DFT results

[r2SCAN] C1 N1 Y4 [No. 74], (110) surface plane: specific surface energy = 0.97 J/m²
[r2SCAN] Np [Pnma]: TDDFT absorption depth at 30.4 nm = 10.5 nm, TDDFT absorption depth at 58.4 nm = 4.9 nm, TDDFT reflectance at 30.4 nm = 5.03 %, TDDFT reflectance at 58.4 nm = 18.3 %